Cd2HgZnTe4 (cadmium mercury zinc telluride) (space group Pm) by DFT-HSE06 (remark: doubtful: it includes the strain energy of another functional's geometry) → energy of mixing from Cd3ZnTe4 and Hg3ZnTe4 in the Pm structure 0.881 meV/atom